Calculated properties

DFT-PBE run on Pt₂Pd₂GeSi₃ in Pm finished: mixing energy relative to Pt₄GeSi₃ and Pd₄GeSi₃ in the Pm structure = -8.570 meV per atom
DFT (LDA) run on Pt₃PdGeSi₃ in Pm (remark: doubtful: it includes the strain energy of another functional's geometry) finished: mixing energy relative to Pt₄GeSi₃ and Pd₄GeSi₃ in the Pm structure = -14.98 meV per atom